At the DD-PBE0 level, chlorine incorporated in place of oxygen in an amorphous oxide of In, Ga and Zn in the atomic ratio 1:1:4 (O site, originally CN = 3 with r(O–Ga) = 1.85, 1.85 Å and r(O–Zn) = 1.92 Å, E$_{C}$ − E$_{F}$ = 0, w.r.t. ½Cl$_{2}$ and ½O$_{2}$) (remark: a learned potential made the glass; not checked against measurements; one site in one model; includes a lasting rearrangement of the glass) shows a formation energy in charge state -1 of 3.46 eV.
At the rev-vdW-DF2 level, B_ad on Ru(0001) (remark: this method missed its lab check) shows a formation energy ΔE$_{f}$ with respect to gaseous BH$_{3}$ and H$_{2}$ of -1.19 eV.